Simulation summary

According to r²SCAN+rVV10, Sc-doped wurtzite GaN with Sc on 16.7% of cation sites ((0001) film, biaxial strain ε = +2%, one quasi-random cation arrangement in a Ga40Sc8N48 cell) has an effective coordination number of Ga of 4.0, an average bond length of Ga of 1.969 Å, an effective coordination number of Sc of 4.0, an average bond length of Sc of 2.090 Å, an effective coordination number of N of 3.9 and an average bond length of N of 1.984 Å.
At the r²SCAN+rVV10 level, monoclinic (P21/c) Hf0.5Zr0.5O2 with Ga on 6.25% of the cation sites and F on 3.12% of the anion sites (stress-free, one quasi-random Hf15Zr15Ga2O62F2 cell) shows an effective coordination number of Ga of 5.5, an average bond length of Ga of 1.996 Å, an effective coordination number of Hf of 6.7, an average bond length of Hf of 2.123 Å, an effective coordination number of Zr of 6.6 and an average bond length of Zr of 2.135 Å.
According to r²SCAN+rVV10, charge-compensated Ga-doped tetragonal Hf0.5Zr0.5O2 (P42/nmc) with Ga on 12.5% of cation sites and vacancies on 3.12% of O sites (in-plane cell vectors of the polar phase's (111) plane scaled by +2% biaxial strain, own orientation of lowest energy, one special quasi-random Hf14Zr14Ga4O62 cell) (remark: the tetragonal cell is distorted, and is tetragonal only on average) has an effective coordination number of Ga of 4.4, an average bond length of Ga of 1.920 Å, an effective coordination number of Hf of 6.3, an average bond length of Hf of 2.119 Å, an effective coordination number of Zr of 6.5 and an average bond length of Zr of 2.149 Å.
According to r²SCAN+rVV10, (Ga, V) co-doped monoclinic ZrO2 (P21/c) with 6.25% Ga and 6.25% V on the cation sites (stress-free, Zr28Ga2V2O64 SQS supercell, one configuration) has an effective coordination number of Ga of 4.8, an average bond length of Ga of 1.944 Å, an effective coordination number of Zr of 6.5, an average bond length of Zr of 2.129 Å, an effective coordination number of V of 4.4 and an average bond length of V of 1.812 Å.